First-principles data

Task: estimate the r2SCAN result for pyrite-type ruthenium dioxide(111) surface (outermost layer 3 O, subsurface O).
Answer: magnetization integrated within the sphere around each topmost Ru atom 0.69 μB

Q: What does r2SCAN+rVV10 give for the (001) surface of MgMnSe2 (P-4m2) (ending in half a plane of Mg over Se)?
A: The magnetization integrated within the sphere around each topmost Mn atom is 4.14 μB.

Task: estimate the r2SCAN result for the (010) surface of V2P5O16 (P2/c) (ending in 2 O over 2 O).
Answer: magnetization integrated within the sphere around each topmost V atom 1.23 μB

Task: estimate the r2SCAN+rVV10 result for Br5Te4U(010) surface (No. 2) (outermost layer Br, subsurface Br, Br and Br).
Answer: magnetization integrated within the sphere around each topmost U atom 1.94 μB

Task: estimate the r2SCAN result for Nd3O7Re(101) surface (No. 63) (outermost layer a half-occupied layer of O, subsurface O and O) (remark: 4f moments left out).
Answer: magnetization integrated within the sphere around each topmost Re atom 0.21 μB

Q: What does r2SCAN give for FeScSi(001) surface (No. 62) (outermost layer a half-occupied layer of Si, subsurface a half-occupied layer of Fe, a half-occupied layer of Fe, a half-occupied layer of Si and Sc)?
A: The magnetization integrated within the sphere around each topmost Fe atom is 2.43 μB.

Task: estimate the r2SCAN result for F6Li2Nb(10-11) surface (No. 162) (outermost layer F, subsurface F and Li).
Answer: magnetization integrated within the sphere around each topmost Nb atom 0.43 μB

Q: What does r2SCAN give for La11O26V4(010) surface (No. 2) (outermost layer O, subsurface O and O)?
A: The magnetization integrated within the sphere around each topmost V atom is 0.00 μB.

Task: estimate the r2SCAN+rVV10 result for the (001) surface of LiEuSb (Pnma) (ending in Eu over Sb).
Answer: magnetization integrated within the sphere around each topmost Eu atom 6.93 μB

Task: estimate the r2SCAN result for the (10-10) surface of CeCuPb (P63/mmc) (ending in half a plane of Ce over CuPb).
Answer: magnetization integrated within the sphere around each topmost Ce atom 1.08 μB

Q: What does r2SCAN give for the (20-1) surface of Gd3ONSe2 (C2/m) (ending in O over Gd)?
A: The magnetization integrated within the sphere around each topmost Gd atom is 6.83 μB.

Task: estimate the r2SCAN+U result for potassium nickel trichloride(11-20) surface (No. 185) (outermost layer KCl, subsurface 2 Cl).
Answer: magnetization integrated within the sphere around each topmost Ni atom 1.67 μB

Q: What does r2SCAN give for NiS4Ti2(20-1) surface (No. 12) (outermost layer S, subsurface Ti)?
A: The magnetization integrated within the sphere around each topmost Ti atom is 0.12 μB and the magnetization integrated within the sphere around each topmost Ni atom is 0.89 μB.

Q: What does r2SCAN give for the (010) surface of Ca3MnN3 (Cmcm) (ending in Ca over 2 Ca) (remark: The ionisation energy lies outside the usual range, so it may be wrong)?
A: The magnetization integrated within the sphere around each topmost Mn atom is 1.62 μB.

Q: What does r2SCAN give for the (100) surface of C15 ZrZn2 (Fd-3m) (ending in half a plane of Zn over Zr)?
A: The magnetization integrated within the sphere around each topmost Zr atom is 0.52 μB.

Q: What does r2SCAN+U give for F6MnSr(01-12) surface (No. 166) (outermost layer F, subsurface 2 F)?
A: The magnetization integrated within the sphere around each topmost Mn atom is 2.43 μB.